DFT results

1. Re₂Al [I4/mmm, No. 139]: GGA-PBE net magnetic moment μ 0.0 Bohr magnetons per atom